CsNaCdO2 (C2/c) by GW (G0W0@r²SCAN) → calculated band gap 3.00 eV
Ca2CuFeO3S (P4/nmm), (1 0 0) facet, 7.5 Å film by GGA-PBEsol → calculated band gap 0.00 eV